nickel disilicide (Fm-3m) was studied in r²SCAN, where its DOS at the Fermi level equals 0.268 states/eV per atom and its mean carrier speed at the Fermi energy equals 6.617 10⁵ m/s.
Within LDA, ordered Cd0.5Zn0.5O (P4/mmm) is found to have a volume of 11.5 A^3/atom.
Within PBE+D3(BJ), zirconium molybdate (P-3m1) ((0001)-plane biaxial strain: +1.5%) is found to have a lowest q = 0 optical phonon frequency ν_opt (minus sign if imaginary) of 47.47 cm-1, a mean clamped-ion dielectric constant of 4.127, an isotropically averaged refractive index n(λ → ∞) of 2.031 and a birefringence Δn (n_e − n_o) of -0.214.
Within PBEsol, ordered Sc0.6In0.2Al0.2N (I4mm) ((110)-plane biaxial strain: +1%) (remark: doubtful: the gap is so narrow that the bands may be inverted) is found to have a reciprocal of the direction-averaged inverse hole effective mass of 0.339 mₑ.